Pd<sub>5</sub>CuSn<sub>2</sub> (Pbam), neutral Sn<sub>Pd</sub> defect (site 2 of 3), 32-atom cell / DFT-PBEsol / density of states within about 0.4 eV of the Fermi level: 0.413 states/eV per atom
monoclinic Nb<sub>6</sub>C<sub>5</sub>, In<sub>Nb</sub> defect (site 1 of 2), 1 in 18 / r2SCAN+SOC / density of states within about 0.4 eV of the Fermi level: 0.317 states/eV per atom
Pb<sub>4</sub>SnSSe<sub>4</sub>(11-20) slab (R3m), 4.3 Å film / DFT-HSE06 / surface energy: 0.15 J/m2
Mg<sub>2</sub>Rh<sub>5</sub>B<sub>2</sub>Ge (P4/mbm) / DFT-r2SCAN / density of states within about 0.4 eV of the Fermi level: 0.210 states/eV per atom
Ba<sub>3</sub>Sr<sub>2</sub>Ca(100) slab (Cmmm), 16.6 Å film / SG4 / work function: 2.41 eV
CsNaPbF<sub>6</sub> (P312), neutral F<sub>i</sub> defect, 27-atom cell / GW (G₀W₀@r2SCAN) / calculated widest gap near the Fermi level: 6.897 eV / calculated gap between filled and empty levels: 6.897 eV
silver aluminum sulfide (Pna2<sub>1</sub>) / DFT-HSE06 / calculated band gap: 3.31 eV; vs experiment: AgAlS2 (chalcopyrite, I-42d): band gap 3.13 eV
Si<sub>5</sub>C (Cm), Al<sub>Si</sub> defect (site 3 of 10), 1 in 30 / DFT-HSE06 / density of states within about 0.4 eV of the Fermi level: 0.042 states/eV per atom
Cs2SrMnBr6 (P-3m1) / PET-OMat-S (machine-learned potential) / volume: 41.1 Å³/atom
MnAl, (100) film, about 8 Å thick (on the ordered crystal's own axes), with Sn for the outermost Al / DFT-r2SCAN / net moment: 1.74 μB/atom
LaAuZn<sub>2</sub>Ge(100) slab (I4mm), 6.3 Å film / DFT-HSE06 (remark: doubtful: it includes the strain energy of another functional's geometry) / surface energy: 1.19 J/m2
Hf4Ti2CN5 (P1), neutral C-on-N antisite (site 3 of 5), 24-atom cell, from the pure elements / SCAN+rVV10 (remark: doubtful: it includes the strain energy of another functional's geometry) / defect formation energy: 1.50 eV
In<sub>2</sub>GaAl<sub>3</sub>N<sub>6</sub> (Pm) / revPBE0 / calculated widest gap near the Fermi level: 3.276 eV / calculated gap between filled and empty levels: 3.276 eV
CaPdBi(110) slab (F-43m), 4.7 Å film / DFT-r2SCAN / density of states within about 0.2 eV of the Fermi level: 0.698 states/eV per atom
Fe<sub>9</sub>CoPt<sub>2</sub> (P4/mmm) / PBEsol+DMFT / largest lasting moment of a d shell in the paramagnet: 2.340 μB / largest instantaneous moment of a d shell: 2.639 μB
Ta<sub>3</sub>B<sub>4</sub> (Immm), Re<sub>Ta</sub> defect (7-fold site), 1 in 15 / r2SCAN+SOC / density of states within about 0.4 eV of the Fermi level: 0.284 states/eV per atom
WSTe (R3m), nanosheet, 1 layer / DFT (LDA) / hole mass (harmonic mean over directions): 4.667 m_e
SrSnTeO<sub>6</sub> (P312) / DFT-PBEsol / elastic constant C13: 51.20 GPa / elastic constant C33: 99.87 GPa / elastic constant C44: 39.51 GPa / Poisson's ratio (Hill average): 0.294 / longitudinal speed of sound in a polycrystal: 5.338 km/s / transverse speed of sound in a polycrystal: 2.885 km/s
Ga<sub>2</sub>Al<sub>5</sub>As<sub>7</sub> (R3m), neutral Vac<sub>As</sub> defect (site 2 of 7), 42-atom cell, from the pure elements / DFT-HSE06 (remark: doubtful: it includes the strain energy of another functional's geometry) / defect formation energy: 3.83 eV
ScHf<sub>3</sub>Ir<sub>12</sub> (P4/mmm), neutral Vac<sub>Hf</sub> defect (site 2 of 2), 32-atom cell / DFT-HSE06 / density of states within about 0.4 eV of the Fermi level: 0.569 states/eV per atom
Hf2ZrTiN2 (Amm2), (010) surface, 7.5 Å film / DFT-HSE06 (remark: doubtful: it includes the strain energy of another functional's geometry) / surface energy: 2.42 J/m2
Sr<sub>2</sub>CaPbS<sub>4</sub> (P2/m), Al<sub>Pb</sub> defect, 16.7% Al / OFR2 / net spin moment of the cell: 1 μB / largest spin moment on one atom: 0.269 μB
Au<sub>3</sub>CuIn (P2<sub>1</sub>/c) / PET-MAD-S 1.6 (machine-learned potential) / lowest optical phonon at the zone centre (negative if imaginary): 26.18 cm⁻¹
Zr4NiZn3 (P4/mmm), (110) surface, 11.5 Å film / DFT (LDA) (remark: doubtful: it includes the strain energy of another functional's geometry) / surface energy: 1.90 J/m2